C in an interstitial site at the commensurate Al3Sc(111)/TaN(0001) interface, TaN in the WC-type structure with Ta termination, area per solute 0.87 nm², supercell with 1:4 surface cells, rotation angle 0°, in-plane strains in TaN of -1.6% and -1.6% by r2SCAN meta-GGA (remark: not checked against measurements; an idealized interface, with no sites tried inside the TaN) -> E_seg at the most stable site, relative to a bulk Al3Sc interstitial site (negative = bound) -0.63 eV
interstitial N at the Σ11 (113)[1-10] symmetric tilt grain boundary in L12 Al3Sc, lowest-energy interstitial site, one solute atom per 1.11 nm² by r2SCAN meta-GGA (remark: not checked against measurements) -> segregation energy from the Al3Sc lattice interior, interstitial reference site (negative = stable segregation) -0.69 eV